First-principles data

Within r2SCAN+U, tetragonal LiCuScF6 in #102 is found to have an average net Bader charge per Li atom of 0.92 e, an average net Bader charge per Cu atom of 1.48 e, an average net Bader charge per Sc atom of 2.26 e and an average net Bader charge per F atom of -0.78 e.
Within r2SCAN+rVV10, triclinic C8H30N4O24Sc2 in #2 is found to have an average net Bader charge per N atom of 0.88 e, an average net Bader charge per H atom of 0.33 e, an average net Bader charge per Sc atom of 2.18 e, an average net Bader charge per C atom of 0.48 e and an average net Bader charge per O atom of -0.90 e.
tetragonal CaAg2Zn2 in #139 was studied in r2SCAN meta-GGA, where its average net Bader charge per Ca atom equals 1.43 e, its average net Bader charge per Ag atom equals -0.65 e and its average net Bader charge per Zn atom equals -0.06 e.
Within r2SCAN+rVV10, monoclinic K2TiS3 in #15 is found to have an average net Bader charge per K atom of 0.83 e, an average net Bader charge per Ti atom of 1.83 e and an average net Bader charge per S atom of -1.16 e.